Simulation summary

Crystal; System; Theory; Remark; Quadrupole coupling C_Q of ¹⁷O [MHz]
amorphous Ga-Zn oxide (Ga:Zn = 1:1); O atom (bonded to 1 Ga and 3 Zn at 1.89 to 2.08 Å), defect-free, quenched sample 4; LAK on r2SCAN geometries; "such values missed their lab check; a learned potential made the glass"; -2.63